{"compound": "first TS of Sn-O cleavage (SnO2 cluster model Sn(OH)3-OSn(OH)3, etching species F⁻, aqueous)", "system": "6 further explicit waters, etchant at 1 mol/L, a path on which the metal first binds the new group; at this point: Sn-F forms", "method": "ωB97M-V/SMD//B3LYP-D4", "Sn-O WBO (bond to leaving group)": 0.40, "IAO atomic charge at the Sn centre [e]": 1.95, "q_IAO(leaving O) [e]": -0.87, "Wiberg bond order (WBO) of the forming tin–fluorine bond": 0.04}
{"compound": "the second intermediate in the aqueous cleavage of the Sn-O bond of Sn(CH3)(OH)2-OSn(OH)2CH3 (a cluster model of a tin-oxo resist) by HF2⁻", "system": "3 further explicit waters, etchant at 1 mol/L, a path on which the metal first binds the new group; at this point: with the bond whole and a new group other than water on the metal", "method": "ωB97M-V/SMD//B3LYP-D4", "Sn-O WBO (bond to leaving group)": 0.33, "q_IAO(leaving O) [e]": -0.86}